{"compound": "tetragonal ZnPd7As2Te2", "space_group": "No. 139", "system": "neutral palladium-site vacancy (V_Pd) (10-fold site), 24 atoms/cell", "method": "r²SCAN", "average DOS within approximately ±0.4 eV of the Fermi level [states/eV per atom]": 0.415}
{"compound": "trigonal In2CuNiPd", "space_group": "No. 156", "method": "mBEEF", "average DOS within approximately ±0.4 eV of the Fermi level [states/eV per atom]": 0.456}
{"compound": "orthorhombic Sc5AsSe4", "space_group": "No. 71", "method": "r²SCAN", "average DOS within approximately ±0.4 eV of the Fermi level [states/eV per atom]": 0.552}